chlorinated monoclinic HfO2(-111), with 2.3 terminal Cl and 6.9 bridging Cl per nm², recoil ejection of Cl from the surface, Cl atom 0.69 Å below the topmost atom, with 2 Cl-Hf bonds to the surface, recoil along the outward surface normal, 1.31 nm² cell, 0 K / DFT (r2SCAN) / mean length of its Cl-Hf bonds to the surface (before the kick) 2.56 Å / Bader charge of the kicked Cl (before the kick) -0.64 e / mean Bader charge of the Hf bonded to it (before the kick) 2.57 e